DFT results

r2SCAN+rVV10 run on rutile SnO2(110) with 4.7 nm⁻² terminal OH and 4.7 nm⁻² bridging OH, reaction O-[C3H9Si]* + MoO2Cl2 → O-MoO2Cl* + [C3H9Si]Cl at a full inhibitor layer of (dimethylamino)trimethylsilane (bound by SiMe3(NMe2) + H* → SiC3H9* + C2H7N; 2.3 per nm²), lateral cell area: 1.29 nm² (remark: an unconfirmed saddle; sensitive to the slab's thickness) finished: r‡(Si–Cl) for the reacting atoms = 2.56 Å, r‡(Mo–O) for the reacting atoms = 2.05 Å, r‡(Si–O) for the reacting atoms = 2.07 Å, r‡(Mo–Cl) for the reacting atoms = 2.66 Å
transition-state theory on optB88-vdW//r2SCAN+rVV10 run on bare TiN(100), tricarbonyl(trimethylenemethane)ruthenium adsorbed on a full inhibitor layer of iodoethane (bound by EtI → C2H5* + I*; 1.7 per nm²), less one molecule per cell,, 1.78 nm² cell (remark: not checked against measurements; a better pose may have been missed; its electronic state is in doubt; with estimated vibrations) finished: activation energy of non-dissociative desorption at 250 °C (Arrhenius) = 1.16 eV, log10 of the rate coefficient for molecular desorption in s⁻¹ at 150 °C = 5.6, log10 of the rate coefficient for molecular desorption in s⁻¹ at 250 °C = 8.2, log10 of the rate coefficient for molecular desorption in s⁻¹ at 350 °C = 10.0
HSE06-D3(BJ)//r2SCAN+rVV10 run on Si(100) (2×1) reconstructed surface with every dimer atom capped by one H, reaction NiCp2 → NiC10H10* (in which the surface's Si-Si bond parts; NiCp2 = bis(cyclopentadienyl)nickel), lateral cell area: 1.18 nm² (remark: r2SCAN+rVV10 missed its lab check on barriers; a spin crossing wasn't calculated; its electronic state is in doubt) finished: Ea from the adsorbed state = 2.03 eV, ΔE‡ relative to the separated reactants = 1.43 eV
r2SCAN+rVV10 run on amorphous HfO2 with 6.7 F per nm², reaction Ru(dmbd)(CO)3 → Ru(dmbd)(CO)2* + CO (Ru(dmbd)(CO)3 = tricarbonyl(2,3-dimethylbutadiene)ruthenium), 1.19 nm² cell (remark: one patch of a glass that a learned potential made; the slab has a lower form) finished: dTS(Ru–F) of the bond formed in the reaction = 2.72 Å, dTS(Ru–C) of the bond cleaved in the reaction = 2.54 Å, lower limit of the transition-state imaginary frequency = 144 cm^-1, ΔZPE‡ relative to the separated reactants = 0.00 eV
transition-state theory on ωB97M-V//r2SCAN+rVV10 run on non-crystalline Al2O3 with 7.2 surface OH groups per square nanometer, reaction O-H* + SiHCl3 → O-SiHCl2* + HCl, cell footprint 1.11 nm², gas pressure set to 10 Pa (remark: r2SCAN+rVV10 missed its lab check on sticking probabilities; a lower path may exist; an adduct forms first, over the path's highest saddle; one patch of a glass that a learned potential made; other bonds change too; the slab has a lower form) finished: log10 of the reactive uptake coefficient at 250 °C = -1.0
rev-vdW-DF2//r2SCAN+rVV10 run on clean (110) surface of tungsten, (diisopropylamino)silane adsorbed on a full inhibitor layer of aniline (bound by aniline → C6H6N* + ½ H2; 2.7 per nm²), lateral cell area: 1.48 nm² (remark: not checked against measurements; the inhibitors move aside, over an unknown barrier) finished: molecular E_ads, negative for exothermic adsorption = -1.50 eV
transition-state theory on rev-vdW-DF2//r2SCAN+rVV10 run on clean (111) surface of copper, reaction Mo(PhEt)2 → MoC8H10* + C8H10* (Mo(PhEt)2 = bis(ethylbenzene)molybdenum), cell footprint 1.48 nm², gas pressure set to 10 Pa (remark: this method missed its lab check on sticking probabilities; a structure isn't fully relaxed; crowded by its periodic images; the adsorbed molecule is an ion; the path was followed in a higher electronic state; the saddle may be that of another motion; with estimated vibrations) finished: log10(forward TOF / s⁻¹) at 250 °C, without the back reaction = -3.2
rev-vdW-DF2//r2SCAN+rVV10 run on bare C54-TiSi2(001), reaction Hf(NMe2)4 → Hf(NMe2)3* + NMe2* (Hf(NMe2)4 = tetrakis(dimethylamido)hafnium) at a full inhibitor layer of butylphosphonic acid (bound by BuPO3H2 → PC4H10O3* + H*; 3.8 per nm²), 1.57 nm² cell (remark: not checked against measurements; from a constrained structure, not a true saddle; the slab has a lower form; the top may be a constrained point on the way into the layer) finished: ΔE‡ relative to the separated reactants = 1.53 eV, Ea from the adsorbed state = 2.26 eV, shift of the transition-state energy by the inhibitor, inhibited less uninhibited surface, each at its best site = 4.14 eV
transition-state theory on ωB97M-V//r2SCAN+rVV10 run on amorphous SiO2 with 4.1 OH per nm², reaction O-H* + TiBr4 → O-TiBr3* + HBr at a full inhibitor layer of (dimethylamino)trimethylsilane (bound by SiMe3(NMe2) + H* → SiC3H9* + C2H7N; 2.8 per nm²), 1.45 nm² cell, gas at 10 Pa (remark: not checked against measurements; one patch of a glass that a learned potential made; the slab has a lower form; with estimated vibrations) finished: log10 of the net turnover frequency in s⁻¹ at 250 °C, neglecting competing reactions = -14.9, log10 of the net turnover frequency in s⁻¹ at 400 °C, neglecting competing reactions = -11.8, log10 of the net turnover frequency in s⁻¹ at 550 °C, neglecting competing reactions = -9.8
r2SCAN+rVV10 run on clean (111) surface of rhodium, reaction MoOCl4 → MoCl4* + O*, lateral cell area: 0.99 nm² (remark: not checked against measurements; r2SCAN+rVV10's magnetism here may be an artefact) finished: ΔEr for forming the adsorbed products from the non-interacting reactants, with the surface annealed = -3.69 eV
transition-state theory on r2SCAN+rVV10 run on bare cubic TaN(100), distorted, reaction Hf(NMe2)4 → Hf(NMe2)3* + NMe2* (Hf(NMe2)4 = tetrakis(dimethylamido)hafnium) at a full inhibitor layer of 3-hexyne (bound by hexyne → C6H9* + ½ H2; 3.2 per nm²), less one molecule per cell,, cell footprint 1.54 nm², gas pressure set to 10 Pa (remark: not checked against measurements; from a constrained structure, not a true saddle; its electronic state is in doubt; the ideal slab's distortion is peculiar to this cell; the product can fall back, so it assumes a further step that takes 1 s; with estimated vibrations) finished: log10 of the net turnover frequency in s⁻¹ at 150 °C, neglecting competing reactions = -20.3, log10 of the net turnover frequency in s⁻¹ at 250 °C, neglecting competing reactions = -20.6, log10 of the net turnover frequency in s⁻¹ at 350 °C, neglecting competing reactions = -20.9
transition-state theory on r2SCAN+rVV10 run on bare Ru(0001), reaction Al(iBu)3 → C12H26Al* + H* (by C-H scission; Al(iBu)3 = triisobutylaluminium) at a full inhibitor layer of butanethiol (bound by BuSH → C4H9S* + ½ H2; 5.7 per nm²), 1.57 nm² cell, gas at 10 Pa (remark: not checked against measurements; from a constrained structure, not a true saddle; the inhibitors move aside, over an unknown barrier; with estimated vibrations) finished: kB T² d ln k/dT for the reaction from the adsorbed state at 250 °C = 3.33 eV, lg(A/s⁻¹) for the forward reaction of the adsorbed reactant, T = 250 °C = 13.0, log10 of the forward rate constant from the adsorbed state (s⁻¹) at 250 °C = -19.1, log10 of the reactive uptake coefficient at 250 °C = -32.9
HSE06-D3(BJ)//r2SCAN+rVV10 run on Mo native oxide, modeled as a-MoO3 with 4.1 OH/nm², reaction C2H3O2* + H2O → AcOH + OH* at a full inhibitor layer of acetic acid (bound by AcOH + OH* → C2H3O2* + H2O; 4.1 per nm²), lateral cell area: 1.46 nm² (remark: r2SCAN+rVV10 missed its lab check on layers' densities and losses; one patch of a glass that a learned potential made) finished: E(separated products) − E(separated reactants) = -0.36 eV
transition-state theory on rev-vdW-DF2//r2SCAN+rVV10 run on amorphous WO3 with 4.1 OH per nm² (a model of tungsten's native oxide), carrying the product of O-H* + Ru(EtCp)(dmpd) → O-Ru(EtCp)* + Hdmpd, H2 adsorbed, 1.46 nm² cell (remark: not checked against measurements; one patch of a glass that a learned potential made; the precursor's own reaction is doubtful) finished: activation energy of non-dissociative desorption at 250 °C (Arrhenius) = 0.27 eV, log10 of the rate coefficient for molecular desorption in s⁻¹ at 150 °C = 12.2, log10 of the rate coefficient for molecular desorption in s⁻¹ at 250 °C = 12.8
transition-state theory on r2SCAN+rVV10 run on a-Si3N4 with 4.3 NH2/nm² and 4.3 NH/nm², reaction N-H* + Cu(dmap)2 → N-Cu(dmap)* + Hdmap (Cu(dmap)2 = bis(1-dimethylamino-2-propoxo)copper), cell footprint 2.33 nm², gas pressure set to 10 Pa (remark: this method missed its lab check on sticking probabilities; its edge-sharing tetrahedra may be unusually reactive; one patch of a glass that a learned potential made; the slab has a lower form) finished: log10 of the net turnover frequency in s⁻¹ at 150 °C, neglecting competing reactions = 1.2, log10 of the net turnover frequency in s⁻¹ at 250 °C, neglecting competing reactions = 1.9, log10 of the net turnover frequency in s⁻¹ at 350 °C, neglecting competing reactions = 1.5, log10 of the net turnover frequency in s⁻¹ at 450 °C, neglecting competing reactions = 1.0
r2SCAN+rVV10 run on AlN(0001), with NH2 on three in four of the top Al atoms and NH3 on the rest, carrying the product of Ru(PhEt)(Et-chd) → Ru(PhEt)* + Et-chd, reaction Ru(PhEt)* + H2 → Ru(H2)* + PhEt (with the co-reactant's H-H bond parted), 1.00 nm² cell (remark: not checked against measurements; a higher saddle may lie on the way; a lower path may exist; includes a rearrangement of the surface; the polar slab has an unscreened field; the precursor's own reaction is doubtful) finished: Ea from the adsorbed state = 0.95 eV